Computed values

## clean NiSi(010) (Pnma setting, b the shortest axis), surface Ni atom (bonded to H and 4 Si, and to Si of the adsorbate; 0.2 Å above the adsorbate-free surface's top heavy atom) beside intact adsorbed SiH4, surface coverage 0.89 nm⁻²
PBEsol ΔSCF on r2SCAN+rVV10 geometries results
remark: its lab check passed, but had no case like this; the thin slab distorts; the surface is metastable, as it has a lower form; at best metastable, as a reacted form is lower
nickel 2p3/2 core-electron binding energy shift (ΔCEBE) from the same level in the substrate: -0.31 eV